First-principles data

compound & symmetry & system & theory & remark & electron affinity [eV] \\
\hline
orthorhombic InAgS$_{2}$ & - & (100) slab, 3.5 Å film & HSEsol & - & 3.39 \\
YGe$_{2}$NbO$_{6}$ & Amm2 & (010) slab, 6.2 Å film & r2SCAN+D3(BJ)-ATM & - & 3.15 \\
Zn$_{2}$Cd$_{3}$S$_{2}$Te$_{3}$ & R3m & (11$\bar{2}$0) slab, 8.5 Å film & DFT-r2SCAN & - & 3.74 \\
TaGaO$_{4}$ & C2/m & (110) slab, 7.2 Å film & DFT-PBEsol & - & 3.39 \\
In4Se3S & Pm & sheet, 2 layers & r2SCAN+rVV10 & doubtful & 4.42 \\
Bi$_{2}$ZnO$_{6}$ & P$\bar{3}$1m & (10$\bar{1}$1) slab, 9.7 Å film & DFT-PBEsol & - & 7.16 \\
In$_{2}$BP$_{3}$ & I$\bar{4}$m2 & (100) slab, 7.5 Å film & mTASK & - & 3.95 \\
YLiS$_{2}$ & I4$_{1}$/amd & (001) slab, 11.0 Å film & DFT-r2SCAN & - & 2.93 \\
BiYO$_{2}$I$_{2}$ & - & point defect Se$_{\mathrm{I}}$ (next to 1 Bi, 4 I, 4 O and 4 Y) in a sheet, 1 in 8 & DFT-r2SCAN & doubtful & 6.27 \\
ZnLiKTe$_{2}$ & C2/m & (100) slab, 12.0 Å film & DFT-HSE06 & - & 2.28 \\
α-UO$_{3}$ & P$\bar{3}$m1 & (10$\bar{1}$0) slab, 13.0 Å film & DFT-PBEsol & - & 5.62 \\
PtSn$_{2}$S$_{4}$Se$_{2}$ & Cm & sheet, 1 layer & r2SCAN-L & doubtful & 4.82 \\
SnLiAs & R$\bar{3}$m & (10$\bar{1}$1) slab, 14.4 Å film & DFT (LDA) & - & 3.41 \\
Al$_{3}$GaP$_{3}$As & P3m1 & (11$\bar{2}$0) slab, 5.8 Å film & DFT (LDA) & - & 4.66 \\
Ge4SSe2Te & Pm & sheet, 2 layers & DFT (LDA) & doubtful & 3.79 \\
BiAuCaSe$_{3}$ & P2$_{1}$/m & (010) slab, 4.0 Å film & HSEsol & - & 3.89 \\
Ag$_{2}$GeS$_{2}$Se & Cmc2$_{1}$ & (100) slab, 5.9 Å film & HSE12s & - & 3.82 \\
BiBaS$_{2}$F & P4/nmm & (100) slab, 8.4 Å film & DFT-PBEsol & - & 4.13 \\
ZrCdF$_{6}$ & Fm$\bar{3}$m & (001) slab, 4.2 Å film & DFT-r2SCAN & - & 4.28 \\
K2Li2ThS4 & C2/m & (010) surface, 4.1 Å film & DFT-HSE06 & - & 1.71 \\
Rh$_{2}$BaF$_{12}$ & P$\bar{1}$ & sheet, 1 layer & DFT-r2SCAN & - & 8.55 \\
Al$_{3}$GaAsSb$_{3}$ & P3m1 & (11$\bar{2}$0) slab, 4.3 Å film & DFT-HSE06 & - & 3.57 \\
TlCs$_{2}$As & Amm2 & (010) slab, 8.4 Å film & DFT-r2SCAN & - & 2.23 \\
In$_{2}$Te$_{3}$ & C2/m & sheet, 2 layers & r2SCAN+D3(BJ) & - & 4.08 \\